DFT results

Task: estimate the rVV10 result for RuF2I2 (Cmmm, #65) (remark: not the ground state).
Answer: bulk modulus 34 GPa

Task: estimate the GFN1-xTB (tight binding) result for Rh8Au (I4/mmm, #139).
Answer: bulk modulus 182 GPa

Task: estimate the DFT (r2SCAN) result for VMn4Mo5 (P4/mmm) (remark: doubtful: a missing or small moment may come from starting with too little spin, or none).
Answer: bulk modulus 272 GPa

Q: What does MACE-MPA-0 (machine-learned potential) give for CaTiN2 (I-42d, #122) (remark: doubtful: the cell is unstable against strain in DFT)?
A: The bulk modulus is 95 GPa.

Task: estimate the MACE-MPA-0 (machine-learned potential) result for MgNi2Ga (Pm-3m, #221).
Answer: bulk modulus 109 GPa

Task: estimate the DFT (r2SCAN) result for Ta2NbGe3C6 (P3m1).
Answer: bulk modulus 191 GPa

Q: What does PET-MAD-S 1.6 (machine-learned potential) give for Cu2Al (Immm, #71) (remark: doubtful: it relaxed to a cell whose proportions differ from the given one's by over 8%)?
A: The bulk modulus is 130 GPa.

Task: estimate the DFT (r2SCAN) result for LiNbRhAl (F-43m, #216).
Answer: bulk modulus 161 GPa

Task: estimate the SevenNet-l3i5 (machine-learned potential) result for RhCo5 (C2/m, #12).
Answer: bulk modulus 207 GPa

Task: estimate the DFT (r2SCAN) result for InBAsSb (P4/mmm, #123).
Answer: bulk modulus 76 GPa

Q: What does PET-OMat-S (machine-learned potential) give for HfTiW2C3 (Cm, #8)?
A: The bulk modulus is 241 GPa.

Task: estimate the MACE-MPA-0 (machine-learned potential) result for YMn2C2 (I4/mmm).
Answer: bulk modulus 158 GPa